When InCuCs<sub>2</sub>I<sub>6</sub> (space group Fm-3m, No. 225) (at 4 GPa) is calculated with GGA-PBE (remark: without LO-TO splitting), the top zone-centre optical mode is 151 cm⁻¹.

When FeSi-type OsSi (space group P2<sub>1</sub>3, No. 198) is calculated with GGA-PBE (remark: without LO-TO splitting), the top zone-centre optical mode is 469 cm⁻¹.